intermetallic Ti2Ru3Sn [P-3m1] by r²SCAN => electron effective mass 0.77 m_e
Ba2MgS2Br2 [I4/mmm] by r2SCAN+D3(BJ) => electron effective mass 0.77 m_e